crystal  space group  theory  remark  energy of mixing from Sr2Pd4SnGe3 and Sr2Au4SnGe3 in the P-4m2 structure [meV/atom]
Sn₂Au₅Pd₃Sr₄Ge₆  Fmm2, orthorhombic  HSE06  doubtful: it includes the strain energy of another functional's geometry  4.737